ThTeF2 (space group Pmmn) (gap: HSE06, wavelength: 500, thickness: 500) was studied in r2SCAN+D4 with independent particles and HSE06's gap, where absorption reaches 1 per μm (remark: by direct transitions alone, 0.15 eV above the indirect gap), where its photon energy at which absorption reaches 1 per μm equals 2.26 eV.